DFT results

Formula	System	Theory	Remark	Molecular areal density of lowest energy per molecule (candidates 3.63, 4.15 and 4.84) [molecules/nm²]
bare Al(111)	ordered monolayer of the thiol C8H18S (R-SH → RS* + ½ H2, R = octyl)	optB88-vdW on rev-vdW-DF2 geometries	this kind of calculation missed its lab check	3.63